Computed values

formula & case & method & remark & result \\
\hline
a-MoO3 with 4.1 OH/nm² (Mo native oxide model) & MoCl5 adsorbed on a full inhibitor layer of (dimethylamino)trimethylsilane (bound by SiMe3(NMe2) + H* → SiC3H9* + C2H7N; 2.7 per nm²), 1.46 nm² of surface per supercell & r2SCAN+rVV10 & a surface atom is drawn up, over an unknown barrier; one patch of a glass that a learned potential made & nearest-neighbor distance from the molecule's Cl to surface H 2.12 Å; nearest-neighbor distance from the molecule's Mo to surface O 1.81 Å; z(Mo, precursor) − z(top heavy atom, undisturbed layer) 0.3 Å; net charge of the adsorbed molecule by Bader charge analysis -0.13 e \\
OH-terminated amorphous HfO2 (6.7 OH nm⁻²) & trichloro(cyclopentadienyl)hafnium adsorbed on a full inhibitor layer of butanethiol (bound by BuSH + OH* → C4H9S* + H2O; 3.3 per nm²), 1.19 nm² of surface per supercell & r2SCAN+rVV10 & one patch of a glass that a learned potential made & nearest-neighbor distance from the molecule's Cl to surface H 2.12 Å; d(Hf_mol···S_inh), shortest 2.62 Å; z(Hf, precursor) − z(top heavy atom, undisturbed layer) -2.0 Å; net charge of the adsorbed molecule by Bader charge analysis -0.12 e \\
NH2/NH-terminated amorphous Si3N4 (4.3 NH2/nm², 4.3 NH/nm²) & MoCl5 adsorbed on a full inhibitor layer of phenol (bound by phenol → C6H5O* + H*; 1.7 per nm²), 1.16 nm² of surface per supercell & r2SCAN+rVV10 & one patch of a glass that a learned potential made; the slab has a lower form & nearest-neighbor distance from the molecule's Cl to surface H 2.43 Å; nearest-neighbor distance from the molecule's Mo to surface N 2.33 Å; z(Mo, precursor) − z(top heavy atom, undisturbed layer) -2.0 Å; net charge of the adsorbed molecule by Bader charge analysis -0.31 e \\
α-cristobalite SiO2(101) with 4.9 single silanols per nm² & HfCl4 adsorbed on a full inhibitor layer of (dimethylamino)trimethylsilane (bound by SiMe3(NMe2) + H* → SiC3H9* + C2H7N; 2.5 per nm²), less one molecule per cell,, 1.63 nm² cell & r2SCAN+rVV10 & - & nearest-neighbor distance from the molecule's Cl to surface H 2.58 Å; nearest-neighbor distance from the molecule's Hf to surface O 2.32 Å; z(Hf, precursor) − z(top heavy atom, undisturbed layer) -0.6 Å; net charge of the adsorbed molecule by Bader charge analysis -0.03 e \\
OH-terminated hexagonal La2O3(0001) at a coverage of 10.0 OH nm⁻² & HfCl4 adsorbed on a full inhibitor layer of aniline (bound by aniline + OH* → C6H6N* + H2O; 3.3 per nm²), less one molecule per cell,, 1.20 nm² of surface per supercell & r2SCAN+rVV10 & the slab has a lower form; the surface has many forms, and lower ones may exist & nearest-neighbor distance from the molecule's Cl to surface H 2.30 Å; d(Hf_mol···C_inh), shortest 2.58 Å; d(Hf_mol···N_inh), shortest 2.18 Å; z(Hf, precursor) − z(top heavy atom, undisturbed layer) -0.8 Å; net charge of the adsorbed molecule by Bader charge analysis -0.22 e \\
OH-terminated amorphous Al2O3 (7.2 OH nm⁻²) & MoCl5 adsorbed on a full inhibitor layer of (dimethylamino)dimethyl(3,3,3-trifluoropropyl)silane (bound by SiMe2(C2H4CF3)(NMe2) + H* → SiC5H10F3* + C2H7N; 1.8 per nm²), 1.11 nm² of surface per supercell & r2SCAN+rVV10 & one patch of a glass that a learned potential made; the slab has a lower form & nearest-neighbor distance from the molecule's Cl to surface H 2.25 Å; nearest-neighbor distance from the molecule's Mo to surface O 2.16 Å; z(Mo, precursor) − z(top heavy atom, undisturbed layer) -1.7 Å; net charge of the adsorbed molecule by Bader charge analysis -0.16 e \\
hydroxylated rutile SnO2(110), with 4.7 terminal OH and 4.7 bridging OH per nm² & MoCl5 adsorbed on a full inhibitor layer of (dimethylamino)trimethylsilane (bound by SiMe3(NMe2) + H* → SiC3H9* + C2H7N; 2.3 per nm²), less one molecule per cell,, 1.29 nm² of surface per supercell & r2SCAN+rVV10 & sensitive to the slab's thickness & nearest-neighbor distance from the molecule's Cl to surface H 2.28 Å; nearest-neighbor distance from the molecule's Mo to surface O 2.08 Å; z(Mo, precursor) − z(top heavy atom, undisturbed layer) -0.3 Å; net charge of the adsorbed molecule by Bader charge analysis -0.19 e \\
amorphous WO3 with 4.1 OH/nm² (model of the native oxide on W) & MoO2Cl2 adsorbed on a full inhibitor layer of butylphosphonic acid (bound by BuPO3H2 + OH* → PC4H10O3* + H2O; 1.4 per nm²), 1.46 nm² of surface per supercell & r2SCAN+rVV10 & one patch of a glass that a learned potential made & nearest-neighbor distance from the molecule's Cl to surface H 1.99 Å; nearest-neighbor distance from the molecule's O to surface W 2.20 Å; nearest-neighbor distance from the molecule's Mo to surface O 2.03 Å; z(Mo, precursor) − z(top heavy atom, undisturbed layer) -1.6 Å; net charge of the adsorbed molecule by Bader charge analysis -0.10 e \\